DFT results

Crystal	Case	Method	Remark	net Bader charge of the fluorine atom in the ground state [e]	F Bader charge (core-hole state, incl. hole charge) [e]	ΔN_Bader of the adsorbate (core-hole state minus ground state, overestimates charge transfer)
amorphous Al2O3 bearing 7.2 fluorine atoms per square nanometer	F atom (bonded to Si, and to Al of the surface; F-Si 1.73 Å, F-surface Al 1.98 Å) of intact adsorbed SiF4, coverage 0.90 per nm²	r²SCAN on r²SCAN+rVV10 geometries	one small patch, and a learned potential made the glass; the surface is metastable, as it has a lower form; at best metastable, as a reacted form is lower; a bond of the surface opens	-0.86	-0.06	0.15